First-principles data

tetragonal NiYGe (P4/nmm, #129) by r2SCAN (remark: doubtful) => intraband plasma energy for polarisation parallel to the c axis 2.495 eV
NiCu (P-6m2), on the lattice of PdCu by PBEsol => intraband plasma energy for polarisation parallel to the c axis 4.043 eV, ρ0λ averaged over transport directions 8.592 10⁻¹⁶ Ω m², basal-plane ρλ 7.425 10⁻¹⁶ Ω m², ρλ along the c-axis 12.53 10⁻¹⁶ Ω m²
tetragonal Al2ZnMo (I4/mmm, #139) by BEEF-vdW (remark: doubtful) => intraband plasma energy for polarisation parallel to the c axis 2.075 eV
rhombohedral La2TeS (R-3m, #166) by r2SCAN (remark: doubtful) => intraband plasma energy for polarisation parallel to the c axis 1.150 eV, ρλ along the c-axis 136.5 10⁻¹⁶ Ω m²
rhombohedral GaPd2Ba (R-3m, #166) by r2SCAN (remark: doubtful) => intraband plasma energy for polarisation parallel to the c axis 2.210 eV
trigonal AlGa2N2P (P3m1, #156) by r2SCAN (remark: doubtful) => intraband plasma energy for polarisation parallel to the c axis 1.355 eV
tetragonal RhWTi2 (P4/mmm, #123) by PBEsol (remark: doubtful) => intraband plasma energy for polarisation parallel to the c axis 4.259 eV
BaRhIrSi2 (I-4m2) by r2SCAN (remark: doubtful) => intraband plasma energy for polarisation parallel to the c axis 3.999 eV, ρλ along the c-axis 23.16 10⁻¹⁶ Ω m²
tetragonal ZrNbN (P4/nmm, #129) by r2SCAN (remark: doubtful) => intraband plasma energy for polarisation parallel to the c axis 2.185 eV, ρλ along the c-axis 40.04 10⁻¹⁶ Ω m²
tetragonal Ni2CuMo (I4/mmm, #139) by PBEsol (remark: doubtful) => intraband plasma energy for polarisation parallel to the c axis 3.118 eV
RhCu2Al (P4mm) by PBEsol => intraband plasma energy for polarisation parallel to the c axis 3.754 eV, ρ0λ averaged over transport directions 12.38 10⁻¹⁶ Ω m², basal-plane ρλ 10.14 10⁻¹⁶ Ω m², ρλ along the c-axis 22.12 10⁻¹⁶ Ω m², Voigt-Reuss-Hill Poisson ratio ν_VRH 0.350
tetragonal W3TiTa (I4mm, #107) by PBEsol (remark: doubtful) => intraband plasma energy for polarisation parallel to the c axis 5.530 eV
hexagonal Ga2Cu2ZrLa (P-6m2, #187) by PBEsol (remark: doubtful: two programs disagree under PBEsol) => intraband plasma energy for polarisation parallel to the c axis 2.328 eV
tetragonal Sn4CuIr (P4/mmm, #123) by r2SCAN (remark: doubtful) => intraband plasma energy for polarisation parallel to the c axis 5.829 eV
tetragonal RhMo2Ti2 (I4/mmm, #139) by r2SCAN (remark: doubtful) => intraband plasma energy for polarisation parallel to the c axis 2.317 eV, ρλ along the c-axis 59.17 10⁻¹⁶ Ω m²
Ca2YMg3 (P4/mmm) by PBEsol (remark: doubtful) => intraband plasma energy for polarisation parallel to the c axis 3.429 eV
La2AgCuSi2 (P-6m2) by PBEsol (remark: doubtful: two programs disagree under PBEsol) => intraband plasma energy for polarisation parallel to the c axis 0.890 eV, ρλ along the c-axis 157.6 10⁻¹⁶ Ω m²
tetragonal Sn2TiHf (P4/mmm, #123) by r2SCAN (remark: doubtful) => intraband plasma energy for polarisation parallel to the c axis 4.153 eV
hexagonal CuLiLa2Si2 (P-6m2, #187) by PBEsol (remark: doubtful: two programs disagree under PBEsol) => intraband plasma energy for polarisation parallel to the c axis 1.387 eV, ρλ along the c-axis 91.36 10⁻¹⁶ Ω m²
rhombohedral InPt2Ba (R-3m, #166) by r2SCAN (remark: doubtful) => intraband plasma energy for polarisation parallel to the c axis 2.106 eV, ρλ along the c-axis 65.43 10⁻¹⁶ Ω m²
beta-strontium disilicide by r2SCAN (remark: doubtful) => intraband plasma energy for polarisation parallel to the c axis 2.801 eV
WNi3 (I4/mmm) by r2SCAN (remark: doubtful) => intraband plasma energy for polarisation parallel to the c axis 2.581 eV
trigonal Rh2Pt (P-3m1, #164), at the lattice parameters of PtPd2 by r2SCAN (remark: doubtful) => intraband plasma energy for polarisation parallel to the c axis 7.077 eV
tetragonal AlAuTa2 (I4/mmm, #139) by r2SCAN (remark: doubtful) => intraband plasma energy for polarisation parallel to the c axis 3.847 eV
tetragonal HfCaSb (P4/nmm, #129) by PBEsol (remark: doubtful) => intraband plasma energy for polarisation parallel to the c axis 0.941 eV, ρλ along the c-axis 316.5 10⁻¹⁶ Ω m²
tetragonal IrLaCa (I4mm, #107), at the lattice parameters of CaLaNi by PBEsol (remark: doubtful: two programs disagree under PBEsol) => intraband plasma energy for polarisation parallel to the c axis 1.288 eV, ρλ along the c-axis 76.70 10⁻¹⁶ Ω m²